At the GGA-PBEsol level, the Si_Ga defect in hexagonal MgGa in P-6m2, no. 187 (sublattice concentration 1/18) (remark: doubtful) shows an electronic density of states near the Fermi level (within about 0.4 eV) of 0.353 states/eV per atom.